Within r²SCAN, a CuRhTe2(10-10) slab (space group P-3m1) is found to have a WF of 4.99 eV.

Within r²SCAN, a Sc3AlH(110) slab (space group Pm-3m) is found to have a WF of 2.86 eV.

The (001) surface of Ca2MgPd2 (space group Immm) was studied in r²SCAN, where its WF equals 2.40 eV.

Within r2SCAN+rVV10, a LuScTe2(10-10) slab (space group P-3m1) is found to have a WF of 3.64 eV.